Simulation summary

Calculations on an O atom (neighbours Zn at 2.10 Å (which has 4 O), In at 2.15 Å (5 O), In at 2.16 Å (3 O), In at 2.36 Å (6 O); 2.87 Å from the defect) at an O vacancy (charge +1; the missing O was bonded to 2 In and 1 Zn; nearest metals In at 2.0 Å, In at 2.5 Å, Zn at 2.7 Å, Ga at 3.3 Å and In at 3.6 Å) in low-density non-crystalline InGaZnO<sub>4</sub> (mass density 4.75 g/cm³) with DFT (r2SCAN) (remark: a learned potential made the glass; this form is never the stable one in HSE06) yield a net s spin on the atom (in its PAW sphere) of 0.006 electrons and a net p spin on the atom (in its PAW sphere) of 0.069 electrons.

Calculations on MeOH adsorbed on bare bixbyite In2O3(111) (molecularly adsorbed at 0.56 per nm²) with RPBE-D3//r2SCAN+rVV10 yield an adsorption energy (negative if bound) of -0.83 eV.